Li4CSe6O (space group P31m, No. 157) by GGA-PBE => formation enthalpy -0.39 eV per atom
Y2Se2HI (space group Pmm2, No. 25) by MACE-MPA-0+D3(BJ) (machine-learned potential) => formation enthalpy -1.60 eV per atom
W2CoNi (space group Pmmm, No. 47) by GGA-PBE => formation enthalpy 0.05 eV per atom
SiC (space group P-6m2, No. 187) by PET-OMAD-S (machine-learned potential) => formation enthalpy -0.10 eV per atom; vs experiment: SiC (cubic, beta, F-43m): formation enthalpy -65.3 kJ/mol, or -0.338 eV/atom (298.15 K)
ordered Hg0.5Zn0.5S (space group P3m1, No. 156) by LDA => formation enthalpy -0.57 eV per atom
Co3Ag3Sn2 (space group R3m, No. 160) by MACE-MPA-0 (machine-learned potential) => formation enthalpy 0.25 eV per atom
SnSSe (space group P3m1, No. 156), P3m1-ordered, unlike-pair fraction 20% by PET-OMat-S+D3(BJ) (machine-learned potential) => formation enthalpy -0.45 eV per atom
Sn2ZrMo2S10 (space group P-3m1, No. 164) by r²SCAN (remark: doubtful: it includes the strain energy of another functional's geometry) => formation enthalpy -0.75 eV per atom
cubic BaTiO3 (space group Pm-3m, No. 221) by rSCAN => formation enthalpy -3.37 eV per atom; vs experiment: BaTiO3 (P4mm): formation enthalpy -3.4405 eV/atom (298 K)
InGaSe2Te (space group P3m1, No. 156) by r2SCAN+D3(BJ) => formation enthalpy -0.45 eV per atom
Sr2HfTiO6 (space group P4/mmm, No. 123) by r²SCAN (remark: doubtful) => formation enthalpy -3.59 eV per atom
LiGa2 (space group P6/mmm, No. 191) by PET-MAD-S 1.6 (machine-learned potential) => formation enthalpy -0.30 eV per atom